| Formula | Symmetry | Method | Bulk modulus K [GPa] |
|---|---|---|---|
| InNi$_{5}$Ca | R-3m, rhombohedral | r2SCAN meta-GGA | 128 |
| HfRh4Zn3 | R-3m | r2SCAN meta-GGA | 196 |